Simulation summary

Crystal	Symmetry	Functional	Modulus of elasticity in shear [GPa]	Elastic modulus [GPa]
NaB₂	P6/mmm	PBE	52	132
EuAlSi	P6̄m2	r2SCAN	50	118
Mg₂CdSb₂	Cm	r2SCAN+rVV10	12	34
Ca₃Pt₂Cu₂Si₄	Immm	r2SCAN	38	101